DFT results

Ni$_2$SiZn$_3$ (space group Fd$\bar{3}$m)
functional: r2SCAN
shear modulus G: 72 GPa
elastic modulus: 186 GPa

O$_6$ScTi$_8$ (space group P$\bar{3}$m1)
functional: r2SCAN
shear modulus G: 100 GPa
elastic modulus: 256 GPa

Fe$_3$Ga$_2$Mn$_4$ (space group P$\bar{1}$)
functional: r2SCAN
shear modulus G: 44 GPa
elastic modulus: 116 GPa

LuAsO4 (space group I41/a)
functional: r2SCAN
shear modulus G: 84 GPa
elastic modulus: 216 GPa